{"formula": "Pt3SeS5", "case": "sheet, +0.75% biaxial strain in its plane", "xc": "GFN1-xTB (tight binding)", "calculated smallest direct gap [eV]": 1.466}
{"formula": "In2AlAsSb2", "sg": "No. 156", "case": "under an applied pressure of 2 GPa", "xc": "B3PW91", "calculated smallest direct gap [eV]": 0.546}